Within HSE06, a neutral In-on-Ag antisite (site 4 of 7) in Ag13In3 (Amm2) (32-atom cell) is found to have a density of states N(E) averaged over approximately E_F ± 0.4 eV of 0.234 states/eV per atom. Sb substituting for As (site 3 of 4) in In2Ga2Al3As7 (Cm) (1 in 14) was studied in SCAN (remark: doubtful: it includes the strain energy of another functional's geometry), where its substitutional energy equals 0.83 eV.